{"formula": "In2O3 (cubic, Ia-3) with a substitutional P content of 9.5×10²⁰/cm³ (3.12% of In lattice sites)", "case": "periodic array of neutral dopants, site beside 6 O, at the undoped r2SCAN lattice, site symmetry 2, no spin-orbit coupling", "xc": "r2SCAN", "remark": "not checked against measurements", "number of free electrons per dopant": 2}
{"formula": "P-substituted InGaZnO4 (R3m, 11.1% of the Ga sublattice, 1.4×10²¹ cm⁻³)", "case": "crystal with Ga and Zn in separate layers, periodic array of neutral dopants, at the undoped r2SCAN lattice, site symmetry m, no spin-orbit coupling", "xc": "LAK on r²SCAN geometries", "remark": "not checked against measurements; another form is close in energy, and other methods may prefer it", "number of free electrons per dopant": 2}
{"formula": "MgZnO2(Pmc21):Ga_Mg 6.25%, 1.3×10²¹ cm⁻³", "case": "ordered alloy, periodic array of neutral dopants, at the undoped r2SCAN lattice, no spin-orbit coupling", "xc": "r2SCAN", "remark": "not checked against measurements", "number of free electrons per dopant": 1}
{"formula": "Br-substituted CdTe (F-43m, 1.56% Br occupancy on the Te site, 2.3×10²⁰ cm⁻³)", "case": "periodic array of neutral dopants, at the undoped r2SCAN+rVV10 lattice, no spin-orbit coupling", "xc": "r2SCAN", "remark": "not checked against measurements", "number of free electrons per dopant": 1}